Computed values

Crystal, System, Theory, Remark, Transition level above valence band of 4H-SiC (+2/0) [eV]
O vacancy near the polar 4H-SiC/SiO2 interfaces (model 3), "3.8 Å into the a-SiO2 from interface 1, (0001) Si face of 4H-SiC in contact with SiO2, bonded to 2 Si", r2SCAN meta-GGA, one site in one model; includes a wider rearrangement of the stack; its rebonding leaves an atom further out short of a bond; not converged with the cell's size; the same calculation in HSE06 missed its lab check, 0.73